Calculated properties

Compound & System & Functional & Remark & Result \\
\hline
gaseous WCp(CO) & name: carbonyl(cyclopentadienyl)tungsten & CCSD(T)//ωB97X-D3(BJ) & not checked against measurements; a ground state's spin is unsure; spin-contaminated; the ion may have a lower form & VDE of the anion 1.19 eV \\
gaseous HfCl4(NCMe) & name: (acetonitrile)tetrachlorohafnium & r2SCAN-D4//ωB97X-D3(BJ) & not checked against measurements & vertical detachment energy (VDE) of the structurally rearranged anion 3.51 eV \\
gaseous Pt(OH)(dmap) & name: (1-dimethylamino-2-propoxo)(hydroxo)platinum & ωB97M-V//ωB97X-D3(BJ) & not checked against measurements; spin-contaminated; lacks the spin-orbit correction & VDE of the anion 1.89 eV \\
gaseous RhCp(CO)(thf) & name: carbonyl(cyclopentadienyl)(tetrahydrofuran)rhodium & r2SCAN-D4//ωB97X-D3(BJ) & not checked against measurements; lacks the spin-orbit correction & vertical photodetachment energy of the anion (loosely associated fragments) 2.05 eV \\